Calculated properties

Task: estimate the DFT-r2SCAN result for MnNiAs (F-43m).
Answer: formation energy -0.41 eV/atom

Q: What does DFT-r2SCAN give for NiCu2O4 (Fd-3m, cubic)?
A: The formation energy is -0.73 eV/atom.

Q: What does DFT-r2SCAN give for GaZnIrNi (R-3m, rhombohedral)?
A: The formation energy is -0.35 eV/atom.

Q: What does DFT-PBE give for dirubidium tungstate (Rb2WO4) (Cmcm, orthorhombic)?
A: The formation energy is -2.21 eV/atom.